Calculated properties

formula	space group	case	functional	remark	result
monoclinic Rb2InGe4As7	Cm, No. 8	-	DFT-HSE06	k-mesh untested	mean lattice thermal conductivity with one isotope of each element at 300 K by the Boltzmann equation in HSE06 1.29 W/(m K)
orthorhombic copper thiophosphate	Pmn2_1, No. 31	temperature: 300	DFT-HSE06	-	mean lattice thermal conductivity with one isotope of each element at 300 K by the Boltzmann equation in HSE06 3.45 W/(m K); share of the heat-carrying phonons' scattering that is by four-phonon collisions at 300 K by the Boltzmann equation in HSE06 16.1 %; free path beyond which half of the heat is carried at 300 K by the Boltzmann equation in HSE06 111.7 nm
monoclinic TlHgO	C2/m, No. 12	-	HSE06+D3	-	mean lattice thermal conductivity with one isotope of each element at 300 K by the Boltzmann equation in HSE06 2.23 W/(m K)
monoclinic V2P3O10	P2_1/m, No. 11	-	DFT-HSE06	without scattering by spins	mean lattice thermal conductivity with one isotope of each element at 300 K by the Boltzmann equation in HSE06 8.06 W/(m K)